Simulation summary

Calculations on the Si₂CGe(010) surface (#8) (5.2-Å-thick slab) with PBE yield an E_surf of 1.11 J/m2.
Calculations on SnSi₁₁ (#8) with PBE (remark: doubtful: it includes the strain energy of another functional's geometry) yield an E_form of 0.06 eV/atom.
Calculations on a substitutional arsenic impurity at the phosphorus site (next to 4 In) in ordered Al₀.₂In₀.₄Ga₀.₄P (#119) (substitution level 1/25) with PBE yield a lattice parameter along the a axis of 4.017 Å, a lattice parameter c of 28.62 Å, a mean dopant–neighbour distance over the 4 closest atoms of 2.610 Å and a relative change in volume per atom of 0.448 %.
Calculations on a two-dimensional crystal of boron arsenide (BAs) (#194) (layer count 1) with HSEsol yield an ionization potential (IP) of 5.26 eV.